Computed values

Task: estimate the r2SCAN on HSE06 geometries result for the F_{i}-B_{C} associate in 4H-silicon carbide (4H polytype, charge +1, spin 1/2, on the quasi-cubic site of C, about Cs symmetry, nucleus: C with 4 Si at 1.84 to 1.91 Å, 2.92 Å from the atom with the most spin).
Answer: ∫(ρ↑ − ρ↓) dV over the atom's Voronoi cell 0.102 electrons

Q: What does r2SCAN on HSE06 geometries give for the Mn_{Si} defect in Si (silicon) (charge -1, spin 2, about Cs symmetry, nucleus: Si with 4 Si at 2.33 to 2.36 Å, 3.89 Å from the atom with the most spin, mean of 2 alike) (remark: may be spin-contaminated)?
A: The ∫(ρ↑ − ρ↓) dV over the atom's Voronoi cell is 0.018 electrons.

Task: estimate the hybrid DFT (HSE06) result for the Cr_{Hf} defect in monoclinic hafnium oxide (space group P2_1/c) (charge -1, spin 3/2, about C1 symmetry, nucleus: Hf with 7 O at 2.04 to 2.27 Å, 3.29 Å from the atom with the most spin).
Answer: ∫(ρ↑ − ρ↓) dV over the atom's Voronoi cell 0.004 electrons and d-projected spin magnetization within the atom's PAW sphere 0.003 electrons

Q: What does DD-PBE0 on HSE06 geometries give for Cr on Si's site in beta-Si3N4 (space group P63/m) (charge -2, spin 2, about Cs symmetry, nucleus: Cr with 4 N at 1.94 to 2.00 Å, part of the defect and with the most spin)?
A: The ∫(ρ↑ − ρ↓) dV over the atom's Voronoi cell is 3.495 electrons.

Task: estimate the hybrid DFT (HSE06) result for the F_{i}-V_{Ge} associate in zinc-blende Si0.5Ge0.5 (space group F-43m) (an ordered alloy, charge -1, spin 1, about Cs symmetry, nucleus: Si with 4 Ge at 2.40 to 2.42 Å, 2.42 Å from the atom with the most spin, mean of 2 alike, the higher in isotropic coupling's size of 2 such).
Answer: ∫(ρ↑ − ρ↓) dV over the atom's Voronoi cell 0.053 electrons, atomic s spin population ρs (PAW sphere) 0.003 electrons, p-orbital spin population in the atom's PAW sphere 0.014 electrons and d-projected spin magnetization within the atom's PAW sphere 0.002 electrons

Q: What does PBEsol on HSE06 geometries give for the H_{i}-V_{Si} associate in alpha-quartz silica (charge +1, spin 1, about C1 symmetry, nucleus: Si with 4 O at 1.57 to 1.80 Å, part of the defect, 3.48 Å from the atom with the most spin)?
A: The ∫(ρ↑ − ρ↓) dV over the atom's Voronoi cell is 0.001 electrons.